## wurtzite AlN (space group P6$_3$mc), interstitial hydrogen
HSE06 results
most positive thermodynamically stable charge state: 1 e
lowest stable charge state: -1 e

## Si(111):H with one H per top Si, etch step H2O2(g) → H2O (near the surface, with no covalent bond to it) + O (on its neighbour Si and the site's own Si), with the surface's Si-Si (the named bond) parted (the first reaction of H2O2 near the Si-Si back bond of (*Si)3SiH), 1.15 nm² cell
HSE06-D3(BJ)//r2SCAN+rVV10 with a CCSD(T) cluster correction results
remark: not checked against measurements
binding energy of the reactant on the surface before reaction (negative if bound): -0.18 eV
product energy with respect to the separated reactants: -4.67 eV